Formula; Symmetry; Case; Method; Remark; Result
Si5CGe4; No. 160; +3% axial strain in the [1-100] direction; PET-OMAD-S (machine-learned potential); -; "strain-induced change in total energy 6.292 meV per atom; uniaxial stress (+ tensile, − compressive) 3.440 GPa"
2H-WSe2; P63/mmc; +3% biaxial strain in the (0001) plane; r²SCAN+rVV10; -; "strain-induced change in total energy 26.27 meV per atom; average of the two in-plane principal stresses (tension taken as positive) 6.540 GPa"
NbW2Mo3C6; No. 156; +4.5% [11-20] uniaxial strain, lateral dimensions fixed; MACE-MPA-0 (machine-learned potential); -; "strain-induced change in total energy 37.34 meV per atom; uniaxial stress (+ tensile, − compressive) 24.33 GPa"
Ge3Si5; No. 25; +2% (001) biaxial strain; Tersoff (force field); -; "strain-induced change in total energy 7.547 meV per atom; average of the two in-plane principal stresses (tension taken as positive) 2.832 GPa"
alpha-CuInSe2; -; -1% (001) biaxial strain; PET-OMat-S+D3(BJ) (machine-learned potential); -; "strain-induced change in total energy 0.785 meV per atom; average of the two in-plane principal stresses (tension taken as positive) -0.535 GPa"
Mg3Al4; No. 12; -1% (001) biaxial strain; PBE; doubtful: it includes the strain energy of another functional's geometry; strain-induced change in total energy 6.900 meV per atom
MgCd2ZnO4; Pm; +1.6% biaxial strain in the (100) plane; MACE-MPA-0 (machine-learned potential); -; "strain-induced change in total energy 2.710 meV per atom; average of the two in-plane principal stresses (tension taken as positive) 1.803 GPa"
KAlTe2; No. 140; +2% (001) biaxial strain; BLYP+D3; -; "strain-induced change in total energy 4.063 meV per atom; average of the two in-plane principal stresses (tension taken as positive) 0.894 GPa"
rhombohedral LaAlO3; R-3c; -1% biaxial strain in the (0001) plane; PET-MAD-S 1.6 (machine-learned potential); -; "strain-induced change in total energy 3.028 meV per atom; average of the two in-plane principal stresses (tension taken as positive) -4.544 GPa"
Co4SiGe3; No. 146; +1% (0001) biaxial strain; PBEsol; -; "strain-induced change in total energy 2.607 meV per atom; average of the two in-plane principal stresses (tension taken as positive) 3.652 GPa"
Mg3ZnO4; No. 12; (001) plane strained biaxially by -3.6%, remaining dimensions unchanged; PET-OMAD-S+D3(BJ) (machine-learned potential); -; "strain-induced change in total energy 34.42 meV per atom; average of the two in-plane principal stresses (tension taken as positive) -18.20 GPa"
HfZr2TiO8; No. 35; +1.6% (001) biaxial strain; PET-MAD-S 1.6+D3(BJ) (machine-learned potential); -; "strain-induced change in total energy 6.771 meV per atom; average of the two in-plane principal stresses (tension taken as positive) 5.485 GPa"
CaZn2Cu3; No. 65; -1.5% axial strain in the [100] direction; SevenNet-0 (machine-learned potential); -; "strain-induced change in total energy 0.585 meV per atom; uniaxial stress (+ tensile, − compressive) -0.769 GPa"
ZrTiSe4; No. 119; +1.5% axial strain in the [100] direction; PET-MAD-S 1.6 (machine-learned potential); -; "strain-induced change in total energy 2.940 meV per atom; uniaxial stress (+ tensile, − compressive) 2.550 GPa"
InGa6As7; No. 160; (11-20) plane strained biaxially by +1.6%, remaining dimensions unchanged; PET-MAD-S 1.6+D3(BJ) (machine-learned potential); -; "strain-induced change in total energy 5.643 meV per atom; average of the two in-plane principal stresses (tension taken as positive) 2.348 GPa"
PdSeS; No. 14; +1% [001] uniaxial strain, lateral dimensions fixed; r²SCAN+rVV10; -; "strain-induced change in total energy 0.224 meV per atom; uniaxial stress (+ tensile, − compressive) 0.327 GPa"
Li2NiZrO4; C2/m; -2.4% uniaxial strain along [010]; MACE-MPA-0 (machine-learned potential); -; "strain-induced change in total energy 3.740 meV per atom; uniaxial stress (+ tensile, − compressive) -4.874 GPa"
BaTiO3; No. 38; +1% (010) biaxial strain; PBEsol; -; "strain-induced change in total energy 2.290 meV per atom; average of the two in-plane principal stresses (tension taken as positive) 3.080 GPa"
B3PAs2; No. 44; +0.8% (100) biaxial strain; r2SCAN; -; "strain-induced change in total energy 2.023 meV per atom; average of the two in-plane principal stresses (tension taken as positive) 3.139 GPa"
Pt3Al; Pm-3m; +1.6% biaxial strain in the (001) plane; MEAM (force field); -; "strain-induced change in total energy 5.729 meV per atom; average of the two in-plane principal stresses (tension taken as positive) 3.792 GPa"
NiCu3; No. 65; -1.2% (100) biaxial strain; EAM (force field); -; "strain-induced change in total energy 2.905 meV per atom; average of the two in-plane principal stresses (tension taken as positive) -3.361 GPa"
InGaN2; No. 156; (10-10) plane strained biaxially by +2%, remaining dimensions unchanged; PET-OMat-S (machine-learned potential); -; "strain-induced change in total energy 11.09 meV per atom; average of the two in-plane principal stresses (tension taken as positive) 6.106 GPa"
B3 MgS; -; +0.75% axial strain in the [111] direction; PBE+D3(BJ); -; "strain-induced change in total energy 0.292 meV per atom; uniaxial stress (+ tensile, − compressive) 0.570 GPa"
Hf4C3N; R-3m; -0.5% biaxial strain in the (0001) plane; PET-OMAD-S (machine-learned potential); -; "strain-induced change in total energy 0.920 meV per atom; average of the two in-plane principal stresses (tension taken as positive) -2.447 GPa"